First-principles data

formation of CH3CHI* and H* from CH3CH2I* on the Ir(111) slab with EtCp preadsorbed at a surface density of 1.9 nm⁻², in-plane cell area 1.61 nm²
functional: optB88-vdW//rev-vdW-DF2
remark: the same calculation in rev-vdW-DF2 missed its lab check on clean surfaces' barriers; any barrier to entering the layer is left out; a reactant or product has no intact minimum
energy of the activated complex relative to the reactant in the gas phase: 0.11 eV

the reaction CH3OH* → CH2OH* + H* on Rh(111) precovered with 1.9 (MeCp) per nm², 1.57 nm² cell
functional: rev-vdW-DF2
remark: this method missed its lab check on clean surfaces' barriers; any barrier to entering the layer is left out
energy of the activated complex relative to the reactant in the gas phase: 0.09 eV